{"compound": "cubic TiCo", "space_group": "#221", "system": "8 GPa", "method": "GGA-PBEsol", "theoretical energy band gap [eV]": 0.00, "measured": "TiCo (Pm-3m) at ambient pressure: band gap = 0 eV (a metal, no gap)"}
{"compound": "monoclinic In2Ga2AlAs5", "space_group": "#8", "system": "ε_[001] = +1%, uniaxial", "method": "HSE06@PBE", "theoretical lowest direct bandgap [eV]": 0.837}
{"compound": "rhombohedral Ga5N4As", "space_group": "#160", "method": "PET-OMat-S (machine-learned potential)", "softest optical mode frequency at q = 0 (negative if unstable) [cm-1]": 58.37}
{"compound": "cubic CaPd", "space_group": "#221", "system": "in the unit cell of CaHg", "method": "r²SCAN", "theoretical energy band gap [eV]": 0.00}
{"compound": "ferroelectric orthorhombic hafnium oxide", "system": "ε_[100] = +1%, uniaxial", "method": "MACE-MPA-0 (machine-learned potential)", "strain energy per atom [meV atom⁻¹]": 1.049, "σ_uniaxial (tensile > 0) [GPa]": 2.936}
{"compound": "cubic TaGe", "space_group": "#216", "method": "GGA-PBEsol", "remark": "without LO-TO splitting", "highest phonon wavenumber at q = 0 (without LO–TO splitting) [cm-1]": 239}
{"compound": "monoclinic CoNi2Cu", "space_group": "#10", "system": "biaxially strained by -3.6% in the (010) plane, cell otherwise fixed", "method": "LDA", "net magnetic moment μ [μB per atom]": 0.67}
{"compound": "hexagonal barium vanadium sulfide (BaVS3)", "space_group": "#194", "method": "GGA-PBEsol", "calculated density [g/cm^3]": 4.515, "mean nearest-neighbor separation [Å]": 2.539, "lattice parameter a [Å]": 6.585, "length of lattice vector c [Å]": 5.572, "avg. NN distance at the V site (6 neighbors) [Å]": 2.351, "measured": "density = 4.28 g/cm³ (hexagonal, X-ray diffraction), a = 6.72, c = 5.61 Å (hexagonal, 298 K)"}